First-principles data

Crystal, Space group, System, Theory, Remark, Formation energy per atom [eV per atom], measured
rhombohedral Ta2Nb2SiC2, R3m, R3m order with 14% unlike pairs, r2SCAN, -, -0.5, -
Mg5S4Te, I-4, -, HSE06, -, -1.4, -
Mo4Au3O12, Im-3, -, BEEF-vdW, doubtful: it includes the strain energy of another functional's geometry, -1.3, -
orthorhombic BaZr4O9, Pmmn, -, r2SCAN, -, -3.6, -
orthorhombic Ti3NbN2, Imma, -, LDA, doubtful: it includes the strain energy of another functional's geometry, -1.7, -
orthorhombic HfZr2N, Cmc21, -, r2SCAN, -, -1.1, -
tetragonal magnesium sulfide, P42/mnm, -, r2SCAN+D3(BJ), doubtful: it includes the strain energy of another functional's geometry, -1.7, "MgS (niningerite, Fm-3m): formation enthalpy -345.7 kJ/mol, or -1.791 eV/atom (298.15 K)"
monoclinic NiAg2CuO4, P2/m, -, PBEsol, doubtful, -0.5, -
MgPt2Al, P4/mmm, -, PBEsol, -, -1.0, -
rhombohedral sodium hexafluorotantalate, R-3m, -, PBEsol, -, -3.1, -
Mo2SnS6, P-3m1, -, LDA, doubtful: it includes the strain energy of another functional's geometry, -0.6, -
orthorhombic Ta2Ni3PdAu2, Ibam, Ibam order with 50% unlike pairs, vdW-DF2, doubtful: it includes the strain energy of another functional's geometry, 0.0, -
orthorhombic Ti5Sn, Cmmm, -, RPA@r2SCAN, -, -0.2, -
SrPbGe2O6, Fm-3m, -, r2SCAN, -, -2.0, -
tetragonal HfPt2, I4/mmm, -, r2SCAN+rVV10, -, -1.1, -
trigonal InGeS3, P-31m, -, PET-OMAD-S+D3(BJ) (machine-learned potential), -, -0.6, -
cubic TiIr2Ge, Fm-3m, -, vdW-DF2, -, -0.3, -
monoclinic Hg3SnPb2As3Sb3, Cm, -, optB88-vdW, doubtful: it includes the strain energy of another functional's geometry, 0.1, -
ZnAl4P4S, R3m, -, HSE06, -, -0.8, -
tetragonal VZn5Ag2, I4/mmm, -, HSE06, doubtful: it includes the strain energy of another functional's geometry, 0.0, -
Ge4Se3Te, -, sheet, HSE06, doubtful: it includes the strain energy of another functional's geometry, -0.1, -
cubic ReCo2Si, Fm-3m, -, r2SCAN, doubtful, 0.0, -
trigonal Al2BN2Sb, P3m1, -, r2SCAN-L, -, -0.5, -
tetragonal La5RuSe4, I4/m, -, PBEsol, -, -1.6, -
Cu3Ag, Pmm2, -, LDA, doubtful: it includes the strain energy of another functional's geometry, 0.1, -
cubic BaYAg4, F-43m, -, MS2, doubtful: it includes the strain energy of another functional's geometry, -0.1, -
rhombohedral Sc2YSe, R3m, -, r2SCAN, -, -0.9, -
monoclinic SrCaPd2Cd4Si2, C2, -, r2SCAN, -, -0.4, -
tetragonal Y2Hg2In, P4/mbm, -, HSE06, doubtful: it includes the strain energy of another functional's geometry, -0.6, -
hexagonal Rh5Pt, P-62m, -, PET-OMat-S (machine-learned potential), -, 0.0, -
orthorhombic FePt2B, Pnma, -, r2SCAN, doubtful: it includes the strain energy of another functional's geometry, -0.2, -
trigonal TiV3In2Ge2, P3m1, -, HSE06, -, 0.1, -